First-principles data

PBEsol+DMFT at 600 K with no U on the anions, paramagnetic, at long wavelengths gives orthorhombic MnGaSnO5 (Pnnm) a n(ω→0) from DMFT of 2.032.

PBEsol+DMFT at 600 K with no U on the anions, paramagnetic, at long wavelengths predicts that spinel cobalt ferrite has a n(ω→0) from DMFT of 1.90. Experiment gives it a refractive index of 2.48 (at 589 nm).